DFT results

HSE run on Si dangling bond (backed by three C) with added S near the interface of nitrided SiO2 on the polar faces of 4H-SiC, 0.7 Å into 4H-SiC from interface 1, Si face (0001) of 4H-SiC against nitrided SiO2 (remark: one site in one model; shallow levels aren't counted; a lower structure may be missing; the passivant also bonds to other atoms; its depth differs with its charge) finished: lowest-formation-energy charge state with the Fermi level at the valence band edge of 4H-SiC = 1 e, stable defect charge in the n-type limit (E_F = E_CBM) of 4H-SiC = -1 e